Simulation summary

* intermetallic TlBi in Pm-3m: revPBE+D3(BJ) volume 29 A^3/atom
* MgAu2SiS4 in Pmn2_1: PET-OMat-S (machine-learned potential) volume 23 A^3/atom